Simulation summary

[DFT-r2SCAN] Zr3Ni4Si2 (10-10) surface (P-62m), 21.8 Å thick layer: density of states within about 0.2 eV of the Fermi energy = 0.886 states/eV per atom
[DFT-PBEsol] Pt4Pd3Sb (I4/mmm), (100) surface, 9.9 Å film: density of states within about 0.2 eV of the Fermi energy = 1.074 states/eV per atom
[vdW-DF3-opt1] Y2ZrP3 (I4/mmm): density of states within about 0.2 eV of the Fermi energy = 0.272 states/eV per atom
[HSE12s] Hf2ZrCo3 (P4/mmm): density of states within about 0.2 eV of the Fermi energy = 0.296 states/eV per atom, spin polarization ratio near the Fermi energy = 44.12 %
[DFT (LDA)] Pd4AuIn (100) surface (C2/m), 8.4 Å thick layer: density of states within about 0.2 eV of the Fermi energy = 0.790 states/eV per atom
[DFT-HSE06] MnFe2Ge, thin (110)-oriented layer, ca. 8 Å thick: density of states within about 0.2 eV of the Fermi energy = 0.289 states/eV per atom, spin polarization ratio near the Fermi energy = 7.52 %, highest spin moment of any atom = 3.861 μ_B
[r²SCAN+SOC] Ba3Pb5 (100) surface (Cmcm), 11.1 Å thick layer: density of states within about 0.2 eV of the Fermi energy = 0.621 states/eV per atom
[DFT (LDA)] Ca4Zn2Al (10-11) surface (R-3m), 8.7 Å thick layer: density of states within about 0.2 eV of the Fermi energy = 0.783 states/eV per atom
[DFT-PBEsol] LaSc5Zn4 (101) surface (P4/mmm), 9.8 Å thick layer: density of states within about 0.2 eV of the Fermi energy = 1.291 states/eV per atom
[DFT-HSE06] CaGa3Al (100) surface (I4mm), 10.8 Å thick layer: density of states within about 0.2 eV of the Fermi energy = 0.282 states/eV per atom
[DFT-r2SCAN] CoPd2Ni4 (R3m), (11-20) surface, 5.1 Å film: density of states within about 0.2 eV of the Fermi energy = 0.843 states/eV per atom, spin polarization ratio near the Fermi energy = -60.45 %, highest spin moment of any atom = 2.166 μ_B
[BEEF-vdW] NbNi2Sn, thin (110)-oriented layer, ≈11 Å thick, Sn → Pb substitution at the outermost Sn sites: density of states within about 0.2 eV of the Fermi energy = 0.546 states/eV per atom
[DFT-r2SCAN] Fe4Co3PtNi2 (110) surface (P4mm), 6.0 Å thick layer: density of states within about 0.2 eV of the Fermi energy = 0.512 states/eV per atom, highest spin moment of any atom = 3.236 μ_B
[DFT (LDA)] BaMgAuGa2 (010) surface (Imm2), 11.4 Å thick layer: density of states within about 0.2 eV of the Fermi energy = 0.601 states/eV per atom
[BEEF-vdW] MnFe2PdNi2 (110) surface (P4/mmm), 7.4 Å thick layer: density of states within about 0.2 eV of the Fermi energy = 0.812 states/eV per atom, spin polarization ratio near the Fermi energy = -63.15 %, highest spin moment of any atom = 3.939 μ_B
[vdW-DF-C09] ZrIr2In (100) surface (I4/mmm), 4.3 Å thick layer (remark: doubtful): density of states within about 0.2 eV of the Fermi energy = 0.671 states/eV per atom
[DFT-r2SCAN] orthorhombic tungsten phosphide (010) surface, 6.5 Å thick layer: density of states within about 0.2 eV of the Fermi energy = 0.515 states/eV per atom
[HSE12s] Mg2Y3 (P4/mmm): density of states within about 0.2 eV of the Fermi energy = 1.035 states/eV per atom
[TASK] Mg2YAs2, thin (11-20)-oriented layer, thickness t ≈ 11 Å (ordered-cell indices): density of states within about 0.2 eV of the Fermi energy = 0.419 states/eV per atom
[DFT (LDA)] CoPt3Cu3 (R3m): density of states within about 0.2 eV of the Fermi energy = 0.948 states/eV per atom, spin polarization ratio near the Fermi energy = -26.94 %, highest spin moment of any atom = 1.518 μ_B
[DFT-r2SCAN] TiPtGa (11-20) surface (P6_3/mmc), 4.4 Å thick layer: density of states within about 0.2 eV of the Fermi energy = 0.854 states/eV per atom
[r²SCAN+SOC] Hf2WTiC4 (R3m), (11-20) surface, 4.7 Å film: density of states within about 0.2 eV of the Fermi energy = 0.420 states/eV per atom
[DFT-r2SCAN] MnAu8Cu2, thin (110)-oriented layer, thickness t ≈ 8 Å (ordered-cell indices): density of states within about 0.2 eV of the Fermi energy = 0.332 states/eV per atom, spin polarization ratio near the Fermi energy = -2.05 %, highest spin moment of any atom = 4.399 μ_B
[rMS-RPBEl] TiPdZn2 (110) surface (F-43m), 8.6 Å thick layer: density of states within about 0.2 eV of the Fermi energy = 0.553 states/eV per atom